{"formula": "α-cristobalite SiO2(101) surface with 4.9 single silanols/nm²", "case": "etch step (*O)Si(OH)3 + H2O(g) → *OH + Si(OH)4(g) (H2O breaking the last Si-O back bond; once the site has reacted with 2 H2O), in-plane cell area of 1.63 nm²", "xc": "r2SCAN+rVV10", "new O-H bond length in the product [angstrom]": 0.97}